## cubic Heusler LuPt₂In
r2SCAN results
heat of formation: -1.02 eV per atom

## NiOsSi (Pnma)
r2SCAN results
heat of formation: -0.32 eV per atom